Compound; Symmetry; Theory; Result
MoOBr3; P2_1/c, No. 14; r2SCAN+U+rVV10 shifted to the HSE06 gap; "theoretical energy difference ΔE (absorption onset minus band gap) 0.44 eV; threshold energy for direct absorption of 10 per micrometer 2.42 eV; direct absorption coefficient at 589 nm 5.9 per μm; photovoltaic efficiency limit of a 0.5 μm film from direct optical transitions 18.5 %"
Pu3Ga4Al7; C2/m, No. 12; r2SCAN; ΔHf -0.42 eV/atom
Mg2Ir3P; R-3m; r2SCAN; "elastic modulus c11 348 GPa; elastic modulus c12 136 GPa; elastic modulus c13 113 GPa; elastic modulus c33 364 GPa; elastic modulus c44 61.0 GPa; elastic modulus c14 10.8 GPa"
GdPdP; P6_3/mmc, No. 194; r2SCAN; "modulus of rigidity (G) 49.3 GPa; Young's modulus 130 GPa; negative ratio of transverse to axial strain 0.32; crystal density 8.50 g/cc; inverse volume compressibility 116 GPa; universal anisotropy factor AU 0.19"